Calculated properties

We ran DFT-PBEsol on Sc2MgC in R-3m, #166 and found that its volume is 18.8 Å³ per atom.

We ran PET-MAD-S 1.6+D3(BJ) (machine-learned potential) on Ba2Ag5BiSe5S in Cm and found that its volume is 25.3 Å³ per atom.

When SnPdBaSi2 in I4mm, #107 is calculated with optB88-vdW, the volume is 23.5 Å³ per atom.

We ran hybrid DFT (HSE06) on SrBaRb2Sb2 in P-4m2, #115 and found that its volume is 47.5 Å³ per atom.

We ran BEEF-vdW on Pt2LaSi2 in I4/mmm, #139 and found that its volume is 18.6 Å³ per atom.

We ran MACE-MPA-0 (machine-learned potential) on TaSbO5 in P4/nmm and found that its volume is 14.5 Å³ per atom.

We ran DFT (r2SCAN) on Mo2GeN in P6_3/mmc, #194 and found that its volume is 12.7 Å³ per atom.

We ran vdW-DF3-opt2 on WGe in P4/nmm, #129 and found that its volume is 15.3 Å³ per atom.